* TaCu intermetallic (space group P2₁/m, monoclinic): r2SCAN mean bond length between the Cu site and its 12 nearest neighbours 2.775 Å
* CrCu₅ intermetallic (space group Cm, monoclinic): PBEsol mean bond length between the Cu site and its 12 nearest neighbours 2.544 Å
* Ir₂Co₈CuNi intermetallic (space group C2, monoclinic): PBEsol mean bond length between the Cu site and its 12 nearest neighbours 2.526 Å
* Co₄Cu₅Ni intermetallic (space group P2/m, monoclinic): PBEsol mean bond length between the Cu site and its 12 nearest neighbours 2.491 Å
* RhCoNi₂Cu₂ intermetallic (space group Cm, monoclinic): PBEsol mean bond length between the Cu site and its 12 nearest neighbours 2.532 Å
* Ta₂Pd₄Cu₃ intermetallic (space group C2/m, monoclinic): PBEsol mean bond length between the Cu site and its 12 nearest neighbours 2.701 Å
* Co₃Cu₇ intermetallic (space group C2/m, monoclinic): PBEsol mean bond length between the Cu site and its 12 nearest neighbours 2.507 Å
* Cu3Ag6In2 (space group C2/m): r2SCAN mean bond length between the Cu site and its 12 nearest neighbours 2.851 Å
* Cr₃Cu₇ intermetallic (space group C2/m, monoclinic): r2SCAN (remark: not the ground state) mean bond length between the Cu site and its 12 nearest neighbours 2.613 Å